DFT results

With HSE, we obtain for orthorhombic Si4Sn in Imma a calculated bandgap of 0.00 eV.
With mTASK, we obtain for tetragonal Al3Ir4Mo in P4/mmm a calculated bandgap of 0.00 eV.